Computed values

1. RbAg3Se2 (P-3m1): r2SCAN meta-GGA ρ$_{calc}$ 5.00 g/cm³, energy of cohesion 2.90 eV atom⁻¹
2. Fe2O3 (R-3): r2SCAN meta-GGA ρ$_{calc}$ 5.07 g/cm³, energy of cohesion 5.16 eV atom⁻¹; vs observed: Fe2O3 (R-3c): cohesive energy 2404.3 kJ/mol (standard enthalpy of atomisation at 298 K); Fe2O3 (hematite, R-3c): density 5.1 g/cm³ (natural mineral)
3. tetragonal CoMnTiGe (P4$_2$/mmc): r2SCAN meta-GGA ρ$_{calc}$ 7.53 g/cm³, energy above the lowest-energy combination of other phases 148 meV atom⁻¹, energy of cohesion 4.47 eV atom⁻¹, DOS at the Fermi level 0.34 per eV per atom
4. Sr11Bi3N3Te2 (P4mm): r2SCAN meta-GGA ρ$_{calc}$ 5.28 g/cm³, energy above the lowest-energy combination of other phases 33 meV atom⁻¹, energy of cohesion 3.64 eV atom⁻¹
5. monoclinic Ni$_7$Zr$_2$ (C2/m): DFT (PBE) ρ$_{calc}$ 8.42 g/cm³, energy above the lowest-energy combination of other phases -12 meV atom⁻¹, energy of cohesion 5.52 eV atom⁻¹, DOS at the Fermi level 0.86 per eV per atom
6. orthorhombic Ti$_3$BN (Cmcm): r2SCAN meta-GGA ρ$_{calc}$ 4.82 g/cm³, energy above the lowest-energy combination of other phases 55 meV atom⁻¹, energy of cohesion 6.18 eV atom⁻¹, DOS at the Fermi level 0.39 per eV per atom
7. cubic manganese dioxide (Pa$\bar{3}$): r2SCAN+U ρ$_{calc}$ 5.61 g/cm³, energy above the lowest-energy combination of other phases 162 meV atom⁻¹; vs observed: MnO2 (phase not stated): density 5.03 g/cm³ (synthetic)
8. cubic AlPtZrLi (F$\bar{4}$3m): r2SCAN meta-GGA ρ$_{calc}$ 8.38 g/cm³, energy of cohesion 5.10 eV atom⁻¹